Q: What does DD-PBE0 on HSE06 geometries give for the Vac_Ga–Mn_Ga pair in alpha-GaN (net charge -2, electron spin 3/2, roughly Cs local symmetry) (remark: may be spin-contaminated)?
A: The total net spin on gallium atoms is 0.10 electrons, the total net spin on manganese atoms is 3.09 electrons and the total net spin on nitrogen atoms is -0.19 electrons.